{"compound": "rhombohedral Mg2YAsO6", "space_group": "R3", "system": "ordered R3 structure with 54% unlike-atom pairs", "method": "GGA-PBEsol", "configurational energy relative to the ordered R3 structure containing 100% unlike pairs [meV/atom]": -32.39}
{"compound": "rhombohedral KYIn2Cl6", "space_group": "R3", "system": "ordered R3 structure with 40% unlike-atom pairs", "method": "LDA", "remark": "doubtful: it includes the strain energy of another functional's geometry", "configurational energy relative to the ordered R3 structure containing 100% unlike pairs [meV/atom]": 2.720}
{"compound": "rhombohedral Mg2ScWO6", "space_group": "R3", "system": "ordered R3 structure with 75% unlike-atom pairs", "method": "SOGGA", "remark": "doubtful: it includes the strain energy of another functional's geometry", "configurational energy relative to the ordered R3 structure containing 100% unlike pairs [meV/atom]": 3.622}
{"compound": "rhombohedral Mg2RuFeO6", "space_group": "R3", "system": "ordered R3 structure with 23% unlike-atom pairs", "method": "HSE", "remark": "doubtful: it includes the strain energy of another functional's geometry", "configurational energy relative to the ordered R3 structure containing 100% unlike pairs [meV/atom]": -76.17}
{"compound": "rhombohedral PdCo2RhO6", "space_group": "R3", "system": "ordered R3 structure with 50% unlike-atom pairs", "method": "SOGGA11", "remark": "doubtful: it includes the strain energy of another functional's geometry", "configurational energy relative to the ordered R3 structure containing 100% unlike pairs [meV/atom]": 1.566}
{"compound": "rhombohedral ordered Li0.5Na0.5PbCl3", "space_group": "R3", "system": "ordered R3 structure with 38% unlike-atom pairs", "method": "GGA-PBEsol", "configurational energy relative to the ordered R3 structure containing 100% unlike pairs [meV/atom]": 16.60}
{"compound": "rhombohedral NaBi2TaO6", "space_group": "R3", "system": "ordered R3 structure with 29% unlike-atom pairs", "method": "r²SCAN", "configurational energy relative to the ordered R3 structure containing 100% unlike pairs [meV/atom]": 40.42}
{"compound": "NiGaSi2O6", "space_group": "R3", "system": "R3 order with 50% unlike pairs", "method": "MACE-MPA-0 (machine-learned potential)", "configurational energy relative to the ordered R3 structure containing 100% unlike pairs [meV/atom]": -119.7}